Sc5Ag (P4/mmm) was studied in r²SCAN, where its L* (CIELAB colour) equals 76, its a* (CIELAB colour) equals -2, its b* coordinate in CIELAB colour space equals 3 and its C* equals 4.
ErCuW2O8 (P-1) was studied in r²SCAN, where its Pugh ratio (K/G) equals 1.95, its speed of sound (longitudinal) equals 4.67 km s⁻¹, its transverse speed of sound equals 2.57 km s⁻¹, its average acoustic velocity equals 2.87 km s⁻¹, its θ$_{D}$ equals 367 K and its κ$_{ph}$,min equals 1.0 W/(m K).
Within r²SCAN, Tm$_{3}$CeS$_{6}$ (P2$_{1}$/m) is found to have a net magnetic moment excluding Tm 4f moments of 0.00 μB per formula unit.
Within r2SCAN+rVV10, BiLiGe$_{3}$Te$_{5}$ (R3m) is found to have a hole effective mass in the ab plane of 0.35 m_0 and a hole effective mass along c of 0.56 m_0.
Within r2SCAN+rVV10 shifted to the HSE06 gap, PaScS4 (C2/m, #12) is found to have a refractive index extrapolated to infinite wavelength of 2.51, an ion-clamped dielectric constant of 6.31, an index of refraction at 589 nm of 2.72, a long-wavelength Δn of 0.386, an optical anisotropy Δn (589 nm) of 0.507 and an energy at which direct absorption first reaches 1 per micrometre of 2.68 eV.
Mg2Ga6Sn (Imm2) was studied in r²SCAN (remark: metallic, and in good metals electrons carry most of the heat), where its Pugh ratio (K/G) equals 2.55, its speed of sound (longitudinal) equals 3.97 km s⁻¹, its transverse speed of sound equals 2.02 km s⁻¹, its average acoustic velocity equals 2.26 km s⁻¹, its θ$_{D}$ equals 248 K and its κ$_{ph}$,min equals 0.60 W/(m K).
Co$_{4}$BaGe$_{6}$ (I$\bar{4}$2m) was studied in r²SCAN, where its barium 5d density of states at the Fermi energy per eV per barium atom equals 0.20, its cobalt 3d density of states at the Fermi energy per eV per cobalt atom equals 0.70, its germanium 4s density of states at the Fermi energy per eV per germanium atom equals 0.018 and its germanium 4p density of states at the Fermi energy per eV per germanium atom equals 0.20.
C$_{3}$H$_{12}$B$_{5}$NO$_{10}$ (P$\bar{1}$) was studied in r2SCAN+rVV10, where its per-atom electron population of the occupied C(2p) states equals 3.0, its centre of gravity of the occupied C 2p states with respect to the top of the valence band equals -2.90 eV, its per-atom electron population of the occupied H(1s) states equals 0.6, its centre of gravity of the occupied H 1s states with respect to the top of the valence band equals -5.39 eV, its per-atom electron population of the occupied B(2p) states equals 1.1 and its centre of gravity of the occupied B 2p states with respect to the top of the valence band equals -4.55 eV.
La2YSe3 (Fddd) was studied in r2SCAN+rVV10, where its EFG V$_{zz}$ (Y) equals 0.61 ×10²¹ V/m² and its EFG asymmetry (Y) equals 0.28.
Within r²SCAN, MnCrNbTi (F$\bar{4}$3m) (remark: metallic, and in good metals electrons carry most of the heat) is found to have a Pugh ratio (K/G) of 2.29, a speed of sound (longitudinal) of 5.87 km s⁻¹, a transverse speed of sound of 3.09 km s⁻¹, an average acoustic velocity of 3.45 km s⁻¹, a θ$_{D}$ of 423 K and a κ$_{ph}$,min of 1.1 W/(m K).
Pt$_{12}$Co$_{6}$Fe (R$\bar{3}$) was studied in r²SCAN, where its EFG V$_{zz}$ (Fe) equals 0.34 ×10²¹ V/m², its EFG asymmetry (Fe) equals 0.00, its EFG V$_{zz}$ (Co) equals 5.39 ×10²¹ V/m², its EFG asymmetry (Co) equals 0.45, its magnitude of e²qQ/h at the Co site equals 54.8 MHz and its highest Co NQR frequency equals 11.5 MHz.
Within r²SCAN, AlZrPd$_{2}$ (P4/mmm) is found to have a real part of the dielectric function at 633 nm of -7.7 and an optical dielectric constant (imaginary part, 633 nm) of 12.
Within r²SCAN, PuCd$_{2}$MgO$_{6}$ (R3) is found to have an average volume per atom of 12.7 Å^3/atom.
Within HSE06, Ca2Ni3RuP4 (P-4m2) is found to have a max abs(m) in Ni atomic spheres of 0.55 μ_B and a max abs(m) in Ru atomic spheres of 0.25 μ_B.
Within r2SCAN+rVV10 shifted to the HSE06 gap, PaK$_{3}$Te$_{4}$ (Cmmm) is found to have a theoretical E$_{onset}$ − E$_{g}$ of 0.37 eV, an energy at which direct absorption first reaches 10 per micrometre of 2.29 eV, an optical absorption coefficient for vertical transitions at a wavelength of 589 nm of 5.1 per μm and an ideal solar cell efficiency η (thickness L = 0.5 μm, direct absorption) of 18.4 %.
La2AlSi2 (Pbam) was studied in r²SCAN, where its reflectance at 450 nm equals 51 %, its reflectance at 550 nm equals 56 %, its reflectance at 633 nm equals 56 % and its reflectance at 650 nm equals 55 %.
Within r²SCAN, Zn$_{2}$CuSc$_{2}$ (C2/m) is found to have a ħω_p (intraband, unscreened) of 3.47 eV, a lowest principal unscreened plasma frequency of 2.44 eV, a position of the lowest plasmon resonance of 12.91 eV, a −ε′/ε″ (633 nm) of 0.63, a solar absorptance of an opaque sample of 38 % and a VLT (10 nm film) of 38 %.
Within r²SCAN, Ni$_{3}$Sc$_{8}$ (C2/m) is found to have a ρ × λ (worst axis) of 54.1 ×10⁻¹⁶ Ω m² and a transport spin polarization P$_{t}$ of 15 %.
Within r²SCAN, Al$_{6}$Sc$_{2}$Y (P6/mmm) is found to have an yttrium 4d density of states at the Fermi energy per eV per yttrium atom of 0.55, a scandium 3d density of states at the Fermi energy per eV per scandium atom of 0.64 and an aluminum 3p density of states at the Fermi energy per eV per aluminum atom of 0.18.
Within r2SCAN+U, MoUCa$_{2}$O$_{6}$ (R3) is found to have an average volume per atom of 13.8 Å^3/atom.
K4PdAs2S8 (P-1) was studied in r2SCAN+rVV10, where its stiffness matrix element C$_{11}$ equals 38.2 GPa, its stiffness matrix element C$_{12}$ equals 9.8 GPa, its stiffness matrix element C$_{13}$ equals 7.3 GPa, its stiffness matrix element C$_{22}$ equals 32.5 GPa, its stiffness matrix element C$_{23}$ equals 15.4 GPa and its stiffness matrix element C$_{33}$ equals 39.0 GPa.
Au$_{3}$Cu$_{4}$Ge (P4/mmm) was studied in r²SCAN, where its average Cu Bader charge equals 0.29 e, its average Au Bader charge equals -0.42 e and its average Ge Bader charge equals 0.11 e.
Within r²SCAN, Mg16InAl12 (Cm) is found to have an EFG V$_{zz}$ (In) of 5.50 ×10²¹ V/m², an EFG asymmetry (In) of 0.14, a magnitude of e²qQ/h at the In site of 103 MHz and a highest In NQR frequency of 17.1 MHz.
Within r2SCAN+U, IrSnFeO$_{6}$ (P$\bar{3}$1c) is found to have an average volume per atom of 11.0 Å^3/atom.
SnAg$_{2}$BaAs (I4mm) was studied in r2SCAN+rVV10, where its average interband dielectric loss factor ε″ over the 800–2500 nm band equals 11.
Within r²SCAN, Ni2PdGa (P4/mmm) is found to have a reflectance at 450 nm of 62 %, a reflectance at 550 nm of 67 %, a reflectance at 633 nm of 69 % and a reflectance at 650 nm of 69 %.
Sc$_{6}$AsP$_{3}$S$_{2}$ (C2/m) was studied in r²SCAN, where its scandium 3d density of states at the Fermi energy per eV per scandium atom equals 0.46, its arsenic 4s density of states at the Fermi energy per eV per arsenic atom equals 0.002, its arsenic 4p density of states at the Fermi energy per eV per arsenic atom equals 0.075, its phosphorus 3p density of states at the Fermi energy per eV per phosphorus atom equals 0.060 and its sulfur 3p density of states at the Fermi energy per eV per sulfur atom equals 0.056.
Ni$_{2}$Ca$_{2}$O$_{5}$ (Pbam) was studied in r2SCAN+U, where its average volume per atom equals 11.1 Å^3/atom.
Al$_{2}$AuMn (P4/mmm) was studied in r²SCAN, where its ħω_p (intraband, unscreened) equals 6.35 eV, its lowest principal unscreened plasma frequency equals 6.06 eV, its position of the lowest plasmon resonance equals 17.50 eV, its −ε′/ε″ (633 nm) equals 0.20, its solar absorptance of an opaque sample equals 39 % and its VLT (10 nm film) equals 27 %.
Within r2SCAN shifted to the HSE06 gap, KFeP2S7 (C2) is found to have a refractive index extrapolated to infinite wavelength of 2.29, an ion-clamped dielectric constant of 5.22, an index of refraction at 589 nm of 2.54, a long-wavelength Δn of 0.223, an optical anisotropy Δn (589 nm) of 0.410 and an energy at which direct absorption first reaches 1 per micrometre of 2.24 eV.
Within r²SCAN, K2MgH4 (I4/mmm) is found to have a magnitude of e²qQ/h at the Mg site of 2.83 MHz and a highest Mg NQR frequency of 0.848 MHz.
Within r²SCAN, Ag$_{3}$PtCa$_{6}$ (P2$_{1}$/m) is found to have a per-atom electron population of the occupied Pt(5d) states of 9.5, a centre of gravity of the occupied Pt 5d states with respect to the Fermi energy of -2.99 eV, a per-atom electron population of the occupied Ag(4d) states of 9.9 and a centre of gravity of the occupied Ag 4d states with respect to the Fermi energy of -5.17 eV.